[SCAN] SnSi3C4 [P3m1, No. 156], Ge atom occupying a Si lattice site (site 2 of 3), 1 in 12: calculated widest gap near the Fermi level = 1.376 eV, calculated gap between filled and empty levels = 1.376 eV
[HSE06 hybrid DFT] tetragonal BaO2 [I4/mmm, No. 139]: calculated widest gap near the Fermi level = 3.857 eV, calculated gap between filled and empty levels = 3.857 eV